Crystal  System  Method  Remark  Result
bond scission of adsorbed RuH(PF2)2(PF3) that gives Ru(PF2)2(PF3)* and H* on ruthenium (0001)  -  RPBE//rev-vdW-DF2  -  energy barrier for the surface reaction from the adsorbed initial state 0.18 eV
reaction SiH3SiH2SiH2* → SiH3SiH2* + SiH2* on Si/Ti-terminated C54-TiSi2(131) (axes a < b < c)  -  rev-vdW-DF2  this method missed its lab check; a bond is so stretched that an adsorbate may be little more than its pieces; the barrier may be too low, as DFT didn't follow the whole path  energy barrier for the surface reaction from the adsorbed initial state 0.74 eV
bond scission of adsorbed Rh(CH2CHCH2)2 that gives Rh(CH2CHCH2)(CH2CHCH)* and H* on rhodium (211)  -  RPBE//rev-vdW-DF2  -  energy barrier for the surface reaction from the adsorbed initial state 0.54 eV
decomposition of chemisorbed or physisorbed CH3C(O)CHCCH2 to surface-bound CH3CCHCCH2 and O on Al/Sc-terminated Al3Sc(111)  -  r2SCAN+rVV10//rev-vdW-DF2  the same calculation in rev-vdW-DF2 missed its lab check  energy barrier for the surface reaction from the adsorbed initial state 0.65 eV; transition-state energy referenced to the vapour-phase reactant -2.81 eV
Ta(NH2)F4* → TaF4* + NH2* on TaN(10-11) (ε phase, N-term.)  -  RPBE//rev-vdW-DF2  an earlier saddle may be higher  energy barrier for the surface reaction from the adsorbed initial state 0.73 eV
reaction Mo((CH3)3CN)2(N(CH3)2)2* → Mo((CH3)3CN)2(CH3NCH2)(N(CH3)2)* + H* on Mo(321)  -  optB88-vdW//rev-vdW-DF2  the same calculation in rev-vdW-DF2 missed its lab check; only an estimate, as no saddle converged; further bonds break past the saddle  energy barrier for the surface reaction from the adsorbed initial state 0.59 eV; transition-state energy referenced to the vapour-phase reactant -4.08 eV
the reaction CH3O* → CH3* + O* on Al/Ir-terminated IrAl(110)  -  RPBE//rev-vdW-DF2  -  energy barrier for the surface reaction from the adsorbed initial state 1.56 eV
CH3NH2* → CH2NH2* + H* on the Al-terminated RuAl(100) surface  -  optB88-vdW//rev-vdW-DF2  the same calculation in rev-vdW-DF2 missed its lab check; the program warned about an electronic state  energy barrier for the surface reaction from the adsorbed initial state 1.54 eV
bond scission of adsorbed CH3CH2CH3 that gives CH3CH2CH2* and H* on iridium (111)  -  r2SCAN+rVV10//rev-vdW-DF2  the same calculation in rev-vdW-DF2 missed its lab check  energy barrier for the surface reaction from the adsorbed initial state 0.53 eV; transition-state energy referenced to the vapour-phase reactant -0.02 eV
reaction Mo(N(CH3)2)2* → Mo(N(CH3)2)* + N(CH3)2* on Si-terminated hexagonal MoSi2(10-11)  -  r2SCAN+rVV10//rev-vdW-DF2  the same calculation in rev-vdW-DF2 missed its lab check; only an estimate, as no saddle converged  energy barrier for the surface reaction from the adsorbed initial state 0.40 eV
reaction Pt(CH3)(cod)* → Pt(CH3)* + cod* on Si-terminated PtSi(011) (axes b < a < c)  cod: 1,5-cyclooctadiene  optB88-vdW//rev-vdW-DF2  the same calculation in rev-vdW-DF2 missed its lab check; a much lower path may exist; DFT didn't follow the whole path  energy barrier for the surface reaction from the adsorbed initial state 1.30 eV
bond scission of adsorbed CH3CO that gives CH3C* and O* on cobalt (0001)  -  RPBE//rev-vdW-DF2  -  energy barrier for the surface reaction from the adsorbed initial state 0.75 eV
reaction SiH2Cl2* → SiH2Cl* + Cl* on Ni/Si-terminated NiSi(111) precovered with 1.9 acac per nm²  1.54 nm² cell, acac: acetylacetonate  optB88-vdW//rev-vdW-DF2  the same calculation in rev-vdW-DF2 missed its lab check on clean surfaces' barriers  energy barrier for the surface reaction from the adsorbed initial state 0.13 eV; E_TS − E(separately adsorbed products) 1.20 eV; transition-state energy referenced to the vapour-phase reactant -0.34 eV
decomposition of adsorbed SiH3SiH2 to adsorbed SiH3 and adsorbed SiH2 on the Ni(111) surface  -  rev-vdW-DF2  this method missed its lab check; the path may rise further; a lower path, on which other bonds change too, may exist; only an estimate, as no saddle converged; further bonds break past the saddle  energy barrier for the surface reaction from the adsorbed initial state 0.50 eV
the reaction Hf(NH2)I2* → Hf(HI)(NH)I* on Hf/N-terminated HfN(100)  -  r2SCAN+rVV10//rev-vdW-DF2  the same calculation in rev-vdW-DF2 missed its lab check; the program warned about an electronic state  energy barrier for the surface reaction from the adsorbed initial state 2.52 eV
bond scission in Mo(NH2)(CO)3* to give Mo(NH2)(CO)2* and CO* on a β-Mo2N(001) slab terminated by Mo and N atoms  -  RPBE//rev-vdW-DF2  -  energy barrier for the surface reaction from the adsorbed initial state 0.29 eV
reaction Al(dmap)I2* → AlI2* + dmap* on Al-terminated θ-CuAl2(001)  dmap: 1-dimethylamino-2-propoxide  optB88-vdW//rev-vdW-DF2  the same calculation in rev-vdW-DF2 missed its lab check; DFT didn't follow the whole path  energy barrier for the surface reaction from the adsorbed initial state 1.20 eV; transition-state energy referenced to the vapour-phase reactant -1.07 eV
dissociation of SiI3N(C(CH3)(NCH(CH3)2))(CH(CH3)2)* into SiI2N(C(CH3)(NCH(CH3)2))(CH(CH3)2)* and I* on the Si-terminated CoSi2(111) surface  -  r2SCAN+rVV10//rev-vdW-DF2  the same calculation in rev-vdW-DF2 missed its lab check; a lower, chelated state may have been missed  energy barrier for the surface reaction from the adsorbed initial state 0.30 eV
*SiBrN(CH3)2 → *SiN(CH3)2 + *Br on t-WSi2(112) (tetragonal phase, Si-terminated)  -  RPBE//rev-vdW-DF2  -  energy barrier for the surface reaction from the adsorbed initial state 0.23 eV
bond scission of adsorbed CH3CH(CH3)NC(CH3)NC(CH3)CH3 that gives CH3CH(CH3)NC(CH3)NC(CH2)CH3* and H* on copper (111)  -  r2SCAN+rVV10//rev-vdW-DF2  the same calculation in rev-vdW-DF2 missed its lab check  energy barrier for the surface reaction from the adsorbed initial state 0.70 eV; transition-state energy referenced to the vapour-phase reactant -0.83 eV
reaction AlH2(dmap)* → AlH(dmap)* + H* on Al/Ni-terminated NiAl(110)  dmap: 1-dimethylamino-2-propoxide  RPBE//rev-vdW-DF2  -  energy barrier for the surface reaction from the adsorbed initial state 0.14 eV; transition-state energy referenced to the vapour-phase reactant -0.76 eV
SiH2I* → SiHI* + H* step on the Si-terminated RhSi(011) slab (MnP prototype, axes b < a < c)  -  r2SCAN+rVV10//rev-vdW-DF2  the same calculation in rev-vdW-DF2 missed its lab check  energy barrier for the surface reaction from the adsorbed initial state 0.44 eV
decomposition of chemisorbed or physisorbed AlHF2 to surface-bound AlF2 and H on Al/Co-terminated CoAl(110)  -  rev-vdW-DF2  this method missed its lab check  energy barrier for the surface reaction from the adsorbed initial state 0.02 eV; transition-state energy referenced to the vapour-phase reactant -2.64 eV